{"compound": "BaAuGa₂Si", "space_group": "I4mm", "method": "WC", "mean atomic volume [Å3/atom]": 21.5}